When the Zr–Mg complex (Zr_Hf–Mg_Hf) in monoclinic HfO2 [P2_1/c, No. 14] (charge 0, atom: O with 1 O at 1.50 Å, 1 Hf at 2.19 Å, 1 Zr at 2.22 Å and 1 Mg at 2.27 Å, 2.2 Å from the defect) is calculated with r²SCAN, the ground-state Bader charge of O is -0.77 e and the change in O Bader charge relative to the perfect crystal is 0.52 e.